Crystal & Functional & Remark & Result \\
\hline
Sn single atom on defective free-standing 1H-WS$_{2}$ monolayer with a four-atom vacancy (1 W + 3 neighbouring S) cut from the upper side & rev-vdW-DF2 on r2SCAN+rVV10 geometries & not checked against measurements; leaving the opening costs more & energy barrier for penetration through the sheet from above, measured from the landing site 0.81 eV; through-sheet diffusion barrier from below, starting at the landing site 0.99 eV \\
one Pt atom on free-standing graphene with a divacancy whose 4 rim atoms are replaced by N and O in turn & RPBE on r2SCAN+rVV10 geometries & not checked against measurements; a trap on the path costs more to leave; leaving the opening costs more; this method shows no barrier at that structure & permeation barrier across the sheet, referenced to the landing site -0.11 eV \\
Ru adatom on suspended single-layer 1H-MoS$_{2}$ with a single Re_Mo substitution & r2SCAN+rVV10 & not checked against measurements & permeation barrier across the sheet, referenced to the landing site 3.08 eV \\
one Pd atom adsorbed on 2% biaxially tensile-strained free-standing pristine monolayer h-BN & HSE06+rVV10 on r2SCAN+rVV10 geometries & not checked against measurements & permeation barrier across the sheet, referenced to the landing site 7.30 eV \\
one Ta atom on free-standing monolayer 1H-WSe2 with one Se vacancy in the upper face & r2SCAN+rVV10 & not checked against measurements; from below, a trap on the path costs more to leave; assumes that the spin changes freely & energy barrier for penetration through the sheet from above, measured from the landing site 4.37 eV; through-sheet diffusion barrier from below, starting at the landing site 0.02 eV \\
one Ni atom on free-standing graphene with a six-atom hole (one ring) whose 6 rim atoms are replaced by O & rev-vdW-DF2 on r2SCAN+rVV10 geometries & not checked against measurements; the saddle is unconfirmed; assumes that the spin changes freely & permeation barrier across the sheet, referenced to the landing site 1.41 eV; through-plane migration barrier across the sheet from the deepest site 1.14 eV \\
one Cr atom on free-standing pristine monolayer 1T-TiS2 & rev-vdW-DF2 on r2SCAN+rVV10 geometries & not checked against measurements; assumes that the spin changes freely & permeation barrier across the sheet, referenced to the landing site 1.82 eV \\
single W adatom on free-standing pristine monolayer 1H-WSe$_{2}$ under 4% biaxial tensile strain & r2SCAN+rVV10 & not checked against measurements; the top is a crossing of two electronic states; a trap on the path costs more to leave; assumes that the spin changes freely & permeation barrier across the sheet, referenced to the landing site 0.21 eV \\